{"formula": "MoF₆", "sg": "Im3̄m, No. 229", "case": "at 6 GPa", "xc": "RS-DDH", "calculated band gap [eV]": 8.52}
{"formula": "RuCu₃Ti₂", "sg": "Cmmm, No. 65", "xc": "r²SCAN", "remark": "without LO-TO splitting", "top optical phonon [cm-1]": 293}
{"formula": "Sc₈Si", "sg": "I4/mmm, No. 139", "xc": "MACE-MPA-0 (machine-learned potential)", "shear modulus (Hill average) [GPa]": 31.64, "Young's modulus (Hill average) [GPa]": 80.74, "elastic constant C11 [GPa]": 98.95, "elastic constant C12 [GPa]": 17.47, "elastic constant C13 [GPa]": 57.74, "elastic constant C33 [GPa]": 93.29}
{"formula": "Al₃Ta₂", "sg": "I4/mmm, No. 139", "xc": "OFR2", "volume [Å³/atom]": 16.3}
{"formula": "NaScAg2Cl6", "sg": "R3", "case": "at 6 GPa", "xc": "r²SCAN", "volume [Å³/atom]": 20.9}
{"formula": "AuPd₂Ta", "sg": "I4/mmm, No. 139", "xc": "GGA-PBEsol", "elastic constant C13 [GPa]": 182.9, "elastic constant C33 [GPa]": 325.7, "elastic constant C44 [GPa]": 113.4, "Poisson's ratio (Hill average)": 0.335, "longitudinal speed of sound in a polycrystal [km/s]": 4.678, "transverse speed of sound in a polycrystal [km/s]": 2.329}
{"formula": "AlHf₄C₃", "sg": "P6₃/mmc, No. 194", "case": "-0.5% biaxial strain in the (11-20) plane", "xc": "MACE-MPA-0 (machine-learned potential)", "energy relative to the unstrained cell [meV/atom]": 0.976, "mean in-plane stress, positive in tension [GPa]": -2.139}
{"formula": "Hf₃Si₃N₈", "sg": "R3, No. 146", "case": "+3% biaxial strain in the (0001) plane", "xc": "GGA-PBEsol", "volume [Å³/atom]": 12.1}
{"formula": "MgB₂SiN₄", "sg": "I4̄2m, No. 121", "xc": "DSH", "calculated smallest direct gap [eV]": 5.053}
{"formula": "Hf3Pt", "sg": "Cmcm", "case": "on the lattice of Hf3Co", "xc": "r²SCAN+rVV10", "calculated band gap [eV]": 0.00}
{"formula": "Co₃Mn", "sg": "P6₃/mmc, No. 194", "case": "+1% biaxial strain in the (0001) plane", "xc": "MEAM (force field)", "energy relative to the unstrained cell [meV/atom]": 2.186, "mean in-plane stress, positive in tension [GPa]": 3.068}
{"formula": "FeMn₃B₃C", "sg": "Pm, No. 6", "xc": "GGA-PBEsol", "density of states within about 0.2 eV of the Fermi level [states/eV per atom]": 0.522, "spin polarisation near the Fermi level [%]": -37.38, "largest spin moment on one atom [μB]": 1.638}